DFT (r2SCAN) gives a Zn atom (bonded to 5 O; 3.82 Å from the defect) at an O vacancy holding one H (charge +1; as H on metal; the missing O was bonded to 3 In and 1 Ga; nearest metals In at 1.9 Å, In at 2.1 Å, Ga at 2.4 Å, In at 2.4 Å and Ga at 3.3 Å) in amorphous InGaZnO4 (remark: such values missed their lab check; a learned potential made the glass; includes a lasting rearrangement of the glass) a C_Q (e²qQ/h) of ⁶⁷Zn of -13.3 MHz and an asymmetry parameter of the nuclear quadrupole interaction of 0.70. LAK on r2SCAN geometries gives a Zn atom (bonded to 4 O; 3.41 Å from the defect) at an O vacancy holding two H (charge +2; as one H on metal and a hydroxyl; the missing O was bonded to 2 In and 2 Zn; nearest metals Zn at 1.8 Å, Zn at 2.3 Å, In at 2.5 Å, In at 2.6 Å and Zn at 2.8 Å) in amorphous oxide of In and Zn in the atomic ratio 1:3 (remark: such values missed their lab check; a learned potential made the glass) a C_Q (e²qQ/h) of ⁶⁷Zn of 36.2 MHz. HSE06 on r2SCAN geometries gives a Zn atom (bonded to 5 O; 3.33 Å from the defect) at interstitial H (charge -1; as H on metal; nearest metals Ga at 1.6 Å, Zn at 2.0 Å, In at 2.7 Å, Zn at 3.0 Å and Zn at 3.3 Å) in amorphous indium gallium zinc oxide with an atomic ratio of In:Ga:Zn = 4:2:3 (remark: such values missed their lab check; a learned potential made the glass; usually not the lowest form at this charge) a C_Q (e²qQ/h) of ⁶⁷Zn of -23.1 MHz. LAK on r2SCAN geometries gives a Zn atom (bonded to 4 O; 3.30 Å from the defect) at interstitial H (charge +1; as a hydroxyl; nearest metals In at 2.5 Å, Zn at 2.5 Å, Zn at 2.5 Å, Zn at 2.7 Å and In at 2.8 Å) in amorphous indium gallium zinc oxide with an atomic ratio of In:Ga:Zn = 1:1:4 (remark: such values missed their lab check; a learned potential made the glass; includes a lasting rearrangement of the glass) a C_Q (e²qQ/h) of ⁶⁷Zn of 27.5 MHz. HSE06 on r2SCAN geometries gives a Zn atom (bonded to 4 O; 3.43 Å from the defect) at an O vacancy holding two H (charge +2; as one H on metal and a hydroxyl; the missing O was bonded to 1 Ga and 3 Zn; nearest metals Ga at 1.7 Å, Zn at 2.0 Å, Zn at 2.1 Å, Zn at 2.4 Å and Ga at 3.3 Å) in amorphous indium gallium zinc oxide with an atomic ratio of In:Ga:Zn = 1:3:6 (remark: such values missed their lab check; a learned potential made the glass; includes a lasting rearrangement of the glass) a C_Q (e²qQ/h) of ⁶⁷Zn of 18.8 MHz. DFT (r2SCAN) gives a Zn atom (neighbours O at 1.97, 2.00, 2.09 and 2.19 Å; H at 1.82 Å; nearest metal In at 3.02 Å; 1.82 Å from the defect) at an O vacancy holding two H (charge 0; as two H on metals; the missing O was bonded to 1 In and 3 Zn; nearest metals Zn at 1.9 Å, Zn at 1.9 Å, In at 2.1 Å, Zn at 2.2 Å and In at 3.6 Å) in amorphous indium gallium zinc oxide with an atomic ratio of In:Ga:Zn = 5:1:6 (remark: such values missed their lab check; a learned potential made the glass) a C_Q (e²qQ/h) of ⁶⁷Zn of 23.0 MHz and an asymmetry parameter of the nuclear quadrupole interaction of 0.56. DFT (r2SCAN) predicts that a Zn atom (neighbours O at 1.93, 1.94, 1.94 and 2.33 Å; nearest metal Ga at 2.82 Å; 2.37 Å from the defect) at an O vacancy (charge +2; the missing O was bonded to 2 Ga and 1 Zn; nearest metals Ga at 2.1 Å, Zn at 2.4 Å, Zn at 3.1 Å, Ga at 3.2 Å and Zn at 3.5 Å) in amorphous In-Ga-Zn oxide (In:Ga:Zn = 1:1:2) (remark: such values missed their lab check; a learned potential made the glass) has a C_Q (e²qQ/h) of ⁶⁷Zn of 38.4 MHz and an asymmetry parameter of the nuclear quadrupole interaction of 0.21. HSE06 on r2SCAN geometries predicts that a Zn atom (bonded to 4 O; 3.24 Å from the defect) at interstitial H (charge +1; as a hydroxyl; nearest metals Zn at 2.3 Å, Zn at 2.5 Å, Zn at 2.5 Å, In at 2.6 Å and In at 2.7 Å) in amorphous indium gallium zinc oxide with an atomic ratio of In:Ga:Zn = 3:1:2 (remark: such values missed their lab check; a learned potential made the glass) has a C_Q (e²qQ/h) of ⁶⁷Zn of -15.6 MHz. DFT (r2SCAN) predicts that a Zn atom (bonded to 4 O; 2.45 Å from the defect) at an O vacancy (charge 0; the missing O was bonded to 2 In and 2 Zn; nearest metals Zn at 1.6 Å, In at 1.7 Å, In at 2.4 Å, Zn at 2.4 Å and Zn at 3.7 Å) in amorphous In-Ga-Zn oxide (In:Ga:Zn = 2:1:3) (remark: such values missed their lab check; a learned potential made the glass) has a C_Q (e²qQ/h) of ⁶⁷Zn of 24.9 MHz and an asymmetry parameter of the nuclear quadrupole interaction of 0.53. r2SCAN with semicore states predicts that a Zn atom (bonded to 4 O at 1.92 to 2.04 Å) in amorphous In-Ga-Zn oxide (In:Ga:Zn = 2:1:2) (defect-free, quenched sample 2) (remark: such values missed their lab check; a learned potential made the glass; the sign means little, as η is near 1) has a C_Q (e²qQ/h) of ⁶⁷Zn of -18.4 MHz. HSE06 on r2SCAN geometries predicts that a Zn atom (bonded to 4 O at 1.99 to 2.05 Å) in amorphous oxide of In and Zn in the atomic ratio 1:1 (defect-free, quenched sample 3) (remark: such values missed their lab check; a learned potential made the glass; the sign means little, as η is near 1) has a C_Q (e²qQ/h) of ⁶⁷Zn of 21.5 MHz.